Computed values

crystal, space group, theory, result
tetragonal Ba₄Sn₃O₁₀, I4/mmm, r2SCAN, avg. Bader vol. (Ba) 22.7 Å^3; avg. Bader vol. (Sn) 9.6 Å^3; avg. Bader vol. (O) 13.7 Å^3
tetragonal MoPd₉Au₂, P4/mmm, r2SCAN, net spin moment 0.00 μB/atom